DFT results

Q: What does scalar-relativistic LDA give for a free pair of neutral molybdenum and thallium atoms (lowest electronic state obtained, classical binary collision, repulsive part of the potential only, energy in the centre-of-mass frame) (remark: not checked against measurements)?
A: The momentum-transfer cross section at 100 eV is 5.57 Å², the momentum-transfer cross section at 300 eV is 3.57 Å², the momentum-transfer cross section at 1000 eV is 2.06 Å² and the momentum-transfer cross section at 3000 eV is 1.15 Å².

Q: What does scalar-relativistic MP2 give for a free pair of neutral nitrogen and tungsten atoms (lowest electronic state obtained, classical binary collision, repulsive part of the potential only, energy in the centre-of-mass frame) (remark: not checked against measurements; less sure, as one determinant describes the pair poorly)?
A: The momentum-transfer cross section at 300 eV is 1.65 Å², the momentum-transfer cross section at 1000 eV is 0.854 Å² and the momentum-transfer cross section at 3000 eV is 0.409 Å².

Task: estimate the scalar-relativistic MP2 result for an isolated pair of neutral K and Rh atoms (lowest electronic state found, classical scattering by the repulsive part of the potential, by centre-of-mass energy) (remark: not checked against measurements; far from CCSD(T), as second order isn't enough).
Answer: momentum-transfer cross section at 100 eV 3.79 Å², momentum-transfer cross section at 300 eV 2.39 Å², momentum-transfer cross section at 1000 eV 1.32 Å² and momentum-transfer cross section at 3000 eV 0.648 Å²

Task: estimate the scalar-relativistic MP2 result for an isolated pair of neutral Na and Rh atoms (lowest electronic state found, classical scattering by the repulsive part of the potential, by centre-of-mass energy) (remark: not checked against measurements).
Answer: momentum-transfer cross section at 100 eV 3.33 Å² and momentum-transfer cross section at 300 eV 1.98 Å²